Calculated properties

At the HSEsol level, the neutral $\mathrm{Sn_{Ga}}$ defect in Ca$_3$PtGa$_3$Sn$_2$ intermetallic (space group P31m, #157) (27-atom simulation cell) shows an electronic DOS in a window of about ±0.4 eV centered on the Fermi energy of 0.223 states/eV per atom.
According to GGA-PBEsol, a neutral Zn vacancy in LaPd4Zn (space group Cmmm) (36-atom cell, from the pure elements) has an E$_{form}$ of 2.4 eV.
At the LDA level, the neutral $\mathrm{v_{Pb}}$ defect (next to 4 Se and 2 Te) in Pb$_6$SSe$_2$Te$_3$ (space group P1, #1) (24-atom supercell, referenced to the pure elements) (remark: doubtful: it includes the strain energy of another functional's geometry) shows an E$_{form}$ of 2.0 eV.
At the MS1 level, Ni substituting for Al in Ta2AlC MAX phase (space group P63/mmc) (1 in 8) (remark: doubtful: it includes the strain energy of another functional's geometry) shows a substitution energy E$_{sub}$ of 1.1 eV.